When Sr3TaO6 (space group P21/c) is calculated with DFT (r2SCAN), the shortest Ta–O distance is 1.98 Å and the shortest Sr–O distance is 2.43 Å. When RbNbO(AsO4)Cl (space group P4/nmm) is calculated with DFT (r2SCAN), the shortest As–O distance is 1.68 Å, the shortest Nb–O distance is 1.71 Å, the shortest Nb–Cl distance is 2.68 Å and the shortest Rb–O distance is 3.14 Å.